Calculated properties

With r2SCAN+U shifted to the HSE06 gap, we obtain for fredrikssonite (Mg2MnO2(BO3)) a refractive index na at 589 nm of 1.88, a nb(589 nm) of 1.76 and a c-axis refractive index at 589 nm of 1.96. When it is measured, the refractive index is 1.86 (fredrikssonite, at 589 nm, middle principal value).
Calculations on BiAuSe2 in R-3m with r2SCAN shifted to the HSE06 gap with spin–orbit coupling yield a refractive index for 589 nm light polarised normal to the c axis of 4.07 and a c-axis refractive index at 589 nm of 4.35.
Calculations on Mn(SO4)(OH)·2H2O in P21/c with r2SCAN+U+rVV10 shifted to the HSE06 gap yield a refractive index at 589 nm normal to the ab plane of 1.64, a refractive index na at 589 nm of 1.77 and a nb(589 nm) of 1.88.
With r2SCAN+U+rVV10 shifted to the HSE06 gap, we obtain for Cs5RbZnCoO5 in Cm an index of refraction at 589 nm along a principal axis tilted 35° from a of 1.90, a nb(589 nm) of 1.94 and a principal index of refraction at λ = 589 nm with vibration direction 43° from c of 1.97.
Calculations on GaAlSeS in P3m1 with r2SCAN+rVV10 shifted to the HSE06 gap yield a refractive index for 589 nm light polarised normal to the c axis of 2.68 and a c-axis refractive index at 589 nm of 2.59.
With r2SCAN shifted to the HSE06 gap, we obtain for Na3MnV3S8 in R-3m a refractive index for 589 nm light polarised normal to the c axis of 2.16 and a c-axis refractive index at 589 nm of 2.39.
With r2SCAN shifted to the HSE06 gap, we obtain for MnAl2Se2S2 in C2 a real part of the refractive index at 589 nm with the electric field 3° off the b axis of 2.29, an index of refraction at 589 nm along a principal axis tilted 17° from a of 2.30 and a principal index of refraction at λ = 589 nm with vibration direction 60° from c of 2.32.
Calculations on ErSCl in Pmmn with r2SCAN+rVV10 shifted to the HSE06 gap yield a refractive index na at 589 nm of 2.15, a nb(589 nm) of 2.27 and a c-axis refractive index at 589 nm of 2.05.
With r2SCAN shifted to the HSE06 gap, we obtain for HfP2S6 in P42/m a refractive index for 589 nm light polarised normal to the c axis of 2.48 and a c-axis refractive index at 589 nm of 2.72.
With r2SCAN+rVV10 shifted to the HSE06 gap, we obtain for K3Sc3NpS8 in R-3m a refractive index for 589 nm light polarised normal to the c axis of 2.29 and a c-axis refractive index at 589 nm of 2.09.
Calculations on Ca2AmSbO6 in Pc with r2SCAN shifted to the HSE06 gap yield a nb(589 nm) of 1.90, a principal index of refraction at λ = 589 nm with vibration direction 12° from c of 1.91 and an index of refraction at 589 nm along a principal axis tilted 23° from a of 1.92.
Calculations on C16H8Cl2N6NiO4 in P-1 with r2SCAN+rVV10 shifted to the HSE06 gap yield an index of refraction at 589 nm along a principal axis tilted 28° from a of 1.68, a real part of the refractive index at 589 nm with the electric field 28° off the b axis of 2.19 and a principal index of refraction at λ = 589 nm with vibration direction 8° from c of 2.37.
Calculations on Cs3TlCe2S6 in C2/m with r2SCAN+rVV10 shifted to the HSE06 gap yield a principal index of refraction at λ = 589 nm with vibration direction 29° from c of 2.35, a nb(589 nm) of 2.69 and an index of refraction at 589 nm along a principal axis tilted 46° from a of 2.85.
With r2SCAN+rVV10 shifted to the HSE06 gap, we obtain for KAmSiSe4 in P21 a nb(589 nm) of 2.21, an index of refraction at 589 nm along a principal axis tilted 30° from a of 2.28 and a principal index of refraction at λ = 589 nm with vibration direction 47° from c of 2.31.
Calculations on WO3 in R-3c with r2SCAN shifted to the HSE06 gap yield a refractive index for 589 nm light polarised normal to the c axis of 2.90 and a c-axis refractive index at 589 nm of 2.94. As measured, WO3 (P21/c) has a refractive index of 2.3 and a refractive index of 2.5 (single crystal, 298 K, mean of principal indices, modified Chaulnes method).
With r2SCAN+rVV10 shifted to the HSE06 gap, we obtain for BaBeCl4 in P21/m a principal index of refraction at λ = 589 nm with vibration direction 39° from c of 1.68, a nb(589 nm) of 1.69 and an index of refraction at 589 nm along a principal axis tilted 48° from a of 1.71.
Calculations on Rb(H2)(SeH) in Pmc21 with r2SCAN+rVV10 shifted to the HSE06 gap yield a refractive index na at 589 nm of 1.68, a nb(589 nm) of 1.79 and a c-axis refractive index at 589 nm of 1.78.
Calculations on TlScP2S6 in Fdd2 with r2SCAN+rVV10 shifted to the HSE06 gap yield a refractive index na at 589 nm of 2.31, a nb(589 nm) of 2.37 and a c-axis refractive index at 589 nm of 2.49.
With r2SCAN+rVV10 shifted to the HSE06 gap, we obtain for CdAt in P-3m1 a refractive index for 589 nm light polarised normal to the c axis of 2.73 and a c-axis refractive index at 589 nm of 3.13.
With r2SCAN shifted to the HSE06 gap, we obtain for Tl2Sn(PO4)2 in P-3 a refractive index for 589 nm light polarised normal to the c axis of 1.84 and a c-axis refractive index at 589 nm of 1.83.
Calculations on CsRbCeF6 in P-31c with r2SCAN shifted to the HSE06 gap yield a refractive index for 589 nm light polarised normal to the c axis of 1.45 and a c-axis refractive index at 589 nm of 1.43.
With r2SCAN+rVV10 shifted to the HSE06 gap, we obtain for KHgPdCl6 in C2 a principal index of refraction at λ = 589 nm with vibration direction 23° from c of 2.12, a real part of the refractive index at 589 nm with the electric field 28° off the b axis of 2.18 and an index of refraction at 589 nm along a principal axis tilted 26° from a of 2.31.
Calculations on RbLiInF5 in C2/c with r2SCAN shifted to the HSE06 gap yield a principal index of refraction at λ = 589 nm with vibration direction 18° from c of 1.41, an index of refraction at 589 nm along a principal axis tilted 42° from a of 1.41 and a nb(589 nm) of 1.42.
Calculations on Fr4HgAs2 in R-3m with r2SCAN+rVV10 shifted to the HSE06 gap yield a refractive index for 589 nm light polarised normal to the c axis of 2.96 and a c-axis refractive index at 589 nm of 3.66.